First-principles data

Rh3IrPt12 (P4/mmm, no. 123)
functional: r²SCAN
sizes of spin moments (with spin-orbit coupling, Rh): 0.21 μB